PBEsol on r2SCAN+rVV10 geometries predicts that a substrate-free ZrO2 film 6 cation layers thick, cut parallel to the (101) plane of the tetragonal P42/nmc crystal (hkl referred to a 3.6×3.6×5.2 Å cell, p(1×2) surface cell, clean surfaces, 2 La substituting Zr and 1 O vacancy per 91 Å², dopants in cation layer 2) (remark: the same calculation in r2SCAN+rVV10 missed its lab check; the doped film is only metastable with the dopants in the middle) has an energy change on moving La from the middle of the film to the given site (negative if favorable) of -0.646 eV per La.